Calculated properties

With HSE06 on r2SCAN geometries, we obtain for a Ga atom (with a share of the trapped electrons; neighbours O at 1.92, 1.97 and 1.98 Å; nearest metal Ga at 2.60 Å; 2.16 Å from the defect) at an O vacancy holding one H (charge -1; as H on metal; the missing O was bonded to 1 In, 1 Ga and 1 Zn; nearest metals Zn at 2.0 Å, In at 2.1 Å, Ga at 2.2 Å, Ga at 2.6 Å and Ga at 2.9 Å) in amorphous InGaZnO4 (remark: such values missed their lab check; a learned potential made the glass; it may ionize in a larger cell; metals trap two of the electrons, and in HSE06 such forms are almost never as stable as charge +1) a quadrupole coupling C_Q of ⁷¹Ga of -27.6 MHz and a field-gradient asymmetry η of 0.67.